Calculations on Y$_3$AuC$_2$ [P6$_3$/mmc, No. 194] with HSE06 yield a computed band gap of 0.07 eV.
With r²SCAN, we obtain for Ba4YNb3O12 [Im-3m] a computed band gap of 0.00 eV.
With HSE06, we obtain for Tm$_2$MoSbO$_8$ [Cmmm, No. 65] (remark: 4f levels left out) a computed band gap of 2.95 eV.
Calculations on CaNbSi2O7 [C2] with r²SCAN yield a computed band gap of 0.77 eV.
Calculations on Cr$_3$Nb(PO$_4$)$_6$ [R3, No. 146] with r2SCAN+U yield a computed band gap of 0.05 eV.
Calculations on AuOsBr6 [C2/m] with r2SCAN+rVV10 yield a computed band gap of 0.48 eV.
Calculations on Y4BiAs3 [P63/mmc] with HSE06 yield a computed band gap of 0.00 eV.
Calculations on K$_3$Pa$_2$UN$_6$ [C2/m, No. 12] with HSE06 yield a computed band gap of 3.00 eV.
With HSE06, we obtain for Ba4Ga(CN2)N3 [P21/c] a computed band gap of 2.53 eV.
With r2SCAN+rVV10, we obtain for C$_{10}$H$_4$F$_2$ [P2$_1$/c, No. 14] a computed band gap of 2.96 eV.
With HSE06, we obtain for CoFeS$_4$ [P2$_1$/c, No. 14] a computed band gap of 0.55 eV.
Calculations on Ba$_2$N$_2$S [C2/c, No. 15] with HSE06 yield a computed band gap of 1.28 eV.